TASK run on C_Hf point defect close to the interface of amorphous HfO2 on amorphous InGaZn4O7, interface 1, depth 1.2 Å into a-HfO2, 5 oxygen neighbors (remark: one site in one model; a metastable level in HSE06; includes a wider rearrangement of the stack; involves a charge at which the stack's own anions bond to each other; the same calculation in HSE06 missed its lab check) finished: E(+2/+1) − E_V, with E_V of amorphous InGaZn4O7 = 1.27 eV